Rh4CuNiAl6 in C2/m | MS-PBEl (remark: doubtful: it includes the strain energy of another functional's geometry) | Rh₂CuAl₃–Rh₂NiAl₃ mixing energy (Cmmm endmembers as reference): 2.430 meV per atom